DFT results

| compound | symmetry | system | functional | remark | result |
|---|---|---|---|---|---|
| orthorhombic NiNaO₂ | No. 59 | - | HSE06 | - | density of states within about 0.2 eV of the Fermi level 0.158 states/eV per atom |
| MgSiO3 | Imm2 | F substituting for O (site 1 of 4), 1 in 18 | LDA | doubtful: it includes the strain energy of another functional's geometry | substitution energy 3.0 eV |